Computed values

When the etch step (*O)3Si(OH) + H2O(g) + H2O(g) → (*O)2Si(OH)2 + *OH + H2O(g) (H2O breaking the Si-O back bond, with a second H2O as the proton's relay) on low-cristobalite SiO$_2$(101) with 4.9 NH$_2$ per square nanometre (1.63 nm² surface cell) is calculated with r2SCAN+rVV10 (remark: not checked against measurements; a better way to the gas may need less; the surface is metastable, as it has a lower form), the desorption energy of the gaseous product is 0.45 eV.